First-principles data

| compound | space group | theory | result |
|---|---|---|---|
| Sr3La2Al2O9 | I4/mmm | r2SCAN meta-GGA | volume 13.4 Å3/atom |
| BaLu2NiO5 | Pnma | r2SCAN+U | computed minimum direct energy gap 2.31 eV |